θ-aluminum oxide, interstitial N (N_i), in the lowest-energy configuration along its migration path
functional: HSE06
remark: a rival form or path lies close; not checked against measurements
lowest of the three principal elastic dipole components, charge -3, Fermi level pinned to the VBM (positive = lattice dilation): 9.8 eV
middle eigenvalue of the elastic dipole tensor, charge state -3, EF at the valence band maximum (positive for lattice expansion): 26.3 eV
maximum principal elastic dipole, charge -3, EF − E_VBM = 0 (positive for expansion): 28.2 eV

gallium(III) arsenide, pair made of As-site N and Ga-site Si (N_As–Si_Ga), lowest formation energy configuration for each q
functional: DD-r²SCAN
lowest of the three principal elastic dipole components, charge -1, Fermi level pinned to the VBM (positive = lattice dilation): -20.1 eV
middle eigenvalue of the elastic dipole tensor, charge state -1, EF at the valence band maximum (positive for lattice expansion): -15.5 eV
maximum principal elastic dipole, charge -1, EF − E_VBM = 0 (positive for expansion): 1.7 eV

4H-silicon carbide in No. 186, pair made of Si-site Ge and a vacant C site (Ge_Si–Va_C), lowest formation energy configuration for each q
functional: DD-r²SCAN
remark: not checked against measurements
lowest of the three principal elastic dipole components, charge +1, Fermi level pinned to the VBM (positive = lattice dilation): -3.9 eV
middle eigenvalue of the elastic dipole tensor, charge state +1, EF at the valence band maximum (positive for lattice expansion): -1.0 eV
maximum principal elastic dipole, charge +1, EF − E_VBM = 0 (positive for expansion): 9.8 eV

α-quartz silicon dioxide, pair made of O-site C and Si-site Zr (C_O–Zr_Si), lowest formation energy configuration for each q
functional: DD-r²SCAN
remark: depends on the cell's size; not checked against measurements
lowest of the three principal elastic dipole components, charge +2, Fermi level pinned to the VBM (positive = lattice dilation): -18.4 eV
middle eigenvalue of the elastic dipole tensor, charge state +2, EF at the valence band maximum (positive for lattice expansion): 3.0 eV
maximum principal elastic dipole, charge +2, EF − E_VBM = 0 (positive for expansion): 17.8 eV

monoclinic hafnia, pair made of Hf-site Lu and Hf-site Sc (Lu_Hf–Sc_Hf), lowest formation energy configuration for each q
functional: HSE06
remark: the pair may not be bound; not checked against measurements
lowest of the three principal elastic dipole components, charge -2, Fermi level pinned to the VBM (positive = lattice dilation): 3.8 eV
middle eigenvalue of the elastic dipole tensor, charge state -2, EF at the valence band maximum (positive for lattice expansion): 6.3 eV
maximum principal elastic dipole, charge -2, EF − E_VBM = 0 (positive for expansion): 14.5 eV

gallium(III) nitride, pair made of Ga-site Zn and a vacant N site (Zn_Ga–Va_N), lowest formation energy configuration for each q
functional: DD-r²SCAN
remark: not checked against measurements
lowest eigenvalue of the elastic dipole tensor in charge state 0 (positive for lattice expansion): -2.1 eV
middle principal value of the elastic dipole tensor Pij at q = 0 (positive = expands the crystal): -2.1 eV
largest principal value of the elastic dipole tensor in charge state 0 (positive for lattice expansion): -0.7 eV

germanium, substitutional Pd (Pd_Ge), lowest formation energy configuration for each q
functional: DD-r²SCAN
remark: the spin is unsure
lowest eigenvalue of the elastic dipole tensor in charge state 0 (positive for lattice expansion): -4.7 eV
middle principal value of the elastic dipole tensor Pij at q = 0 (positive = expands the crystal): -4.7 eV
largest principal value of the elastic dipole tensor in charge state 0 (positive for lattice expansion): 7.5 eV

silicon, pair made of substitutional Al and substitutional Se (Al_Si–Se_Si), lowest formation energy configuration for each q
functional: DD-r²SCAN
lowest of the three principal elastic dipole components, charge +1, Fermi level pinned to the VBM (positive = lattice dilation): 4.9 eV
middle eigenvalue of the elastic dipole tensor, charge state +1, EF at the valence band maximum (positive for lattice expansion): 6.1 eV
maximum principal elastic dipole, charge +1, EF − E_VBM = 0 (positive for expansion): 6.1 eV

wurtzite AlN in P63mc, Ca on Al's site next to Ti on Al's site, in its lowest form at each charge
functional: DD-r²SCAN
remark: not checked against measurements
lowest of the three principal elastic dipole components, charge -1, Fermi level pinned to the VBM (positive = lattice dilation): 11.6 eV
middle eigenvalue of the elastic dipole tensor, charge state -1, EF at the valence band maximum (positive for lattice expansion): 31.7 eV
maximum principal elastic dipole, charge -1, EF − E_VBM = 0 (positive for expansion): 31.9 eV